compound  symmetry  system  theory  remark  result
BaPb3  R-3m, no. 166  -  LDA  -  DOS near E_F (about ±0.4 eV) 0.469 states/eV per atom
Ge3C  C2/m  Sb substituting for Ge (4-fold site), 3.33% Sb  PBEsol  -  DOS near E_F (about ±0.4 eV) 0.106 states/eV per atom
Cu2NI  I-4m2, no. 119  -  PBE+D3(BJ)  -  DOS near E_F (about ±0.4 eV) 0.595 states/eV per atom
hcp Mg  P63/mmc, no. 194  -  PBEsol  doubtful  DOS near E_F (about ±0.4 eV) 0.372 states/eV per atom
Rh2Sn  Pnma, no. 62  Ga substituting for Sn, sublattice concentration 1/8  r²SCAN  -  DOS near E_F (about ±0.4 eV) 0.673 states/eV per atom
LiPbN  P42/mmc, no. 131  -  revTPSS  -  DOS near E_F (about ±0.4 eV) 0.258 states/eV per atom
Pd2PtCo3O6  C2/m, no. 12  -  LDA  -  DOS near E_F (about ±0.4 eV) 0.282 states/eV per atom; alloy formation enthalpy from the R-3m parent compounds PdCoO2 and PtCoO2 1.844 meV per atom
HfZr  P-6m2  -  PBE  -  DOS near E_F (about ±0.4 eV) 1.012 states/eV per atom
LiCoO2  P4/mmm, no. 123  -  LDA  -  DOS near E_F (about ±0.4 eV) 0.732 states/eV per atom; spin polarization near the Fermi level -52.00 %; maximum atom-resolved spin moment 1.380 μB
GaSiGe2  P1, no. 1  -  LDA  -  DOS near E_F (about ±0.4 eV) 0.373 states/eV per atom
Ta3Al5  P4/mmm, no. 123  Ga substituting for Al (next to 8 Al and 4 Ta), sublattice concentration 1/20  PBEsol  -  DOS near E_F (about ±0.4 eV) 0.440 states/eV per atom
NiCu2Au  P2/m, no. 10  -  PBE+SOC  -  DOS near E_F (about ±0.4 eV) 0.599 states/eV per atom
NbS2  -  nanosheet  r²SCAN  -  DOS near E_F (about ±0.4 eV) 0.514 states/eV per atom; average in-plane Young's modulus of the sheet 86.19 N/m
CoCu2  Fm-3m, no. 225  -  PBE  -  DOS near E_F (about ±0.4 eV) 1.275 states/eV per atom; spin polarization near the Fermi level -69.79 %; maximum atom-resolved spin moment 1.591 μB
TiTa2NbC4  P2/m, no. 10  Hf substituting for Ta (site 2 of 2), 12.5% Hf substitution  PBE  -  DOS near E_F (about ±0.4 eV) 0.324 states/eV per atom
cubic VC  -  neutral H at an interstitial site, periodic cell with 32 atoms  PBEsol  -  DOS near E_F (about ±0.4 eV) 0.495 states/eV per atom
PdNi3Si4  Pm  neutral Si vacancy (site 2 of 4), 32-atom cell  PBEsol  -  DOS near E_F (about ±0.4 eV) 0.286 states/eV per atom
WSiC2  R3m  P substituting for C (3-fold site), 7.14% P  PBE  -  DOS near E_F (about ±0.4 eV) 0.395 states/eV per atom
NbMoS2Se2  P-6m2, no. 187  neutral antisite Nb on the Mo sublattice, periodic cell with 24 atoms  PBE+D2  doubtful  DOS near E_F (about ±0.4 eV) 0.524 states/eV per atom
PdNiGe  Pmn21, no. 31  neutral antisite Ge on the Pd sublattice (site 1 of 2), periodic cell with 24 atoms  r²SCAN  -  DOS near E_F (about ±0.4 eV) 0.407 states/eV per atom
CoCuAl2  P4/mmm  -  PW91  -  DOS near E_F (about ±0.4 eV) 0.407 states/eV per atom; spin polarization near the Fermi level -1.13 %; maximum atom-resolved spin moment 0.462 μB
HfTiTa2Si8  Pm, no. 6  neutral vacant Si site (site 5 of 8), periodic cell with 24 atoms  PBE  -  DOS near E_F (about ±0.4 eV) 0.312 states/eV per atom
NiAl  R-3m  Co substituting for Ni, 1 in 16  PBE+rVV10L  -  DOS near E_F (about ±0.4 eV) 0.552 states/eV per atom
CoNi3Si4  Pm  Al substituting for Si (site 3 of 4), 1 in 16  PBEsol  -  DOS near E_F (about ±0.4 eV) 0.294 states/eV per atom
WPtS3Te  P3m1, no. 156  -  LDA  -  DOS near E_F (about ±0.4 eV) 0.452 states/eV per atom
Nb2WCN2  P3m1, no. 156  -  r²SCAN+D3(BJ)  -  DOS near E_F (about ±0.4 eV) 0.144 states/eV per atom
ThTiB4  Cmmm, no. 65  -  r²SCAN+SOC  -  DOS near E_F (about ±0.4 eV) 0.299 states/eV per atom
ordered Hf0.75Ti0.25N  Pm-3m, no. 221  neutral antisite Ti on the Hf sublattice, periodic cell with 32 atoms  PBE  -  DOS near E_F (about ±0.4 eV) 0.380 states/eV per atom
Ir2RuFe6Ni3  Cmmm, no. 65  -  r²SCAN  doubtful: the average over energy may be far from the value at the Fermi level itself, and can even change the other way  DOS near E_F (about ±0.4 eV) 0.841 states/eV per atom; spin polarization near the Fermi level -47.81 %
Li2CuSn  F-43m, no. 216  Ni substituting for Cu, 12.5% Ni substitution  LDA  -  DOS near E_F (about ±0.4 eV) 0.272 states/eV per atom
Mn2AlB2 MAB phase  Cmmm, no. 65  Co substituting for Mn, sublattice concentration 1/10  PBEsol  -  DOS near E_F (about ±0.4 eV) 0.576 states/eV per atom; spin polarization near the Fermi level 4.19 %; total spin magnetic moment of the cell 3.409 μB; maximum atom-resolved spin moment 0.729 μB
AuInO2  R-3m  neutral Au interstitial, 28-atom cell  AM05  -  DOS near E_F (about ±0.4 eV) 0.084 states/eV per atom